Simulation summary

We ran r2SCAN on La₂Mo₃O₁₂ (No. 113) and found that its highest polar longitudinal frequency is 987 cm-1.